[DFT-r2SCAN] Mg3Zn3Se4Te2 (P3m1): formation energy per atom = -1.04 eV per atom